formula  space group  theory  remark  formation energy [eV per atom]
MoWCoAl6 intermetallic  P2  GGA-PBEsol  -  -0.17
CsHg intermetallic  Pm-3m  r2SCAN+rVV10+SOC  -  -0.22
Ru2In3Pb intermetallic  Pmna  MACE-MPA-0 (machine-learned potential)  -  0.06
TaW4MoN6 (tantalum tungsten molybdenum nitride)  P3m1  PET-MAD-S 1.6 (machine-learned potential)  -  -0.29
ZrTa3C3Si  R3m  SG4  doubtful: it includes the strain energy of another functional's geometry  -0.66
epsilon-Au3In  -  r²SCAN  -  -0.14
In5Ga3N4As4  R3m  PET-MAD-S 1.6 (machine-learned potential)  -  -0.07
Rb5CuBiP  R3m  HSE  -  -0.29